DFT results

Crystal & Space group & System & Theory & Remark & Highest phonon wavenumber at q = 0 (without LO–TO splitting) [cm^-1] \\
\hline
InAlP2 & P-4m2 & +3% uniaxial strain along [001] & PBEsol & without LO-TO splitting & 405 \\
C18H12AgS12 & P-1 & - & HSE06+D3(BJ) & without LO-TO splitting & 3141 \\
intermetallic CuMo8 & I4/mmm & - & EAM (force field) & without LO-TO splitting & 253 \\
HfGeSi4N8 & Pm & - & MACE-MPA-0 (machine-learned potential) & without LO-TO splitting & 956 \\